Computed values

| Crystal | Space group | Case | Functional | N(E) within ~0.2 eV of EF [states/eV per atom] |
|---|---|---|---|---|
| WRh (110) | P4/mmm, tetragonal | 9.7 Å thick film | r2SCAN+rVV10 | 0.810 |
| YRhGa (010) | Pnma, orthorhombic | 8.5 Å thick film | r2SCAN meta-GGA | 0.672 |